DFT results

formula  case  method  Al-N distance in the transition state (breaking bond) [Å]  magnitude of the transition state's imaginary frequency (rigid slab) [cm-1]  net Bader charge on the adsorbate in the transition state [e]  zero-point correction to the forward barrier [eV]
the reaction Al(CH2CHCH2)(N(CH3)2)2* → Al(CH2CHCH2)(N(CH3)2)* + N(CH3)2* on Al-terminated Ni2Al3(10-11)  -  rev-vdW-DF2  2.97  164  -2.48  -0.05
dissociation of adsorbed Al(iPr-amd)(CH3)2 into adsorbed Al(CH3)2 and adsorbed iPr-amd on Al-terminated NiAl(100)  iPr-amd: N,N'-diisopropylacetamidinate  rev-vdW-DF2  3.30  89  -3.04  -0.06